Calculated properties

C2/m Y2Si2O7(010) on P42/mnm SnO2(110) by r2SCAN+rVV10 => work of separation W_sep 1.12 J m⁻², shortest nearest-neighbour distance across the interface 2.05 Å, interfacial dipole -2.44 eV
AlN/AlₓGa₁₋ₓN (x = 0.875) heterojunction (substrate: AlN(10−10)) by HSE06 with spin–orbit coupling (remark: this method failed a lab check: barrier for holes) => valence band discontinuity ΔE_v (positive if higher in AlN) -0.103 eV
a-Al₂O₃ covered by Ca₃Sr by DFT-r2SCAN (remark: a learned potential made the glass; this method failed a lab check: effective work function on HfO₂) => Φ_m,eff 3.296 eV
AlGaN₂(000-1) with an ErS overlayer by r2SCAN with HSE06 band edges (remark: this method failed its lab check; 4f levels left out) => electron Schottky barrier 1.64 eV, hole Schottky barrier 2.55 eV